Computed values

crystal, symmetry, method, remark, mixing energy relative to InSb and InP in the F-43m structure [meV/atom]
In3SbP2, "I-4m2, No. 119", r²SCAN, doubtful: the cell and its end members may not have kept one structure, 45.95